DFT results

Hf2 Mo1 Pt1 in #225 was studied in r2SCAN, where its cell volume per atom equals 17.7 Å^3/atom.